Formula & Space group & Case & Functional & Closest phosphorus–oxygen distance, charge state +5 [angstrom] & Phosphorus displacement from the lattice site in the +5 charge state [angstrom] & Closest phosphorus–oxygen distance, charge state +3 [angstrom] & Phosphorus displacement from the lattice site in the +3 charge state [angstrom] & Closest phosphorus–oxygen distance, charge state +1 [angstrom] & Phosphorus displacement from the lattice site in the +1 charge state [angstrom] \\
\hline
monoclinic ordered Hf$_{0.5}$Zr$_{0.5}$O$_{2}$ & P2$_{1}$ & P$_{O}$ center, ordered alloy structure, 2a position with a local environment of 2 Zr, 1 Hf and 1 O, site–neighbour distances averaging 2.21 Å & DD-RSH-CAM & 1.58 & 1.46 & 1.63 & 1.16 & 1.71 & 0.78 \\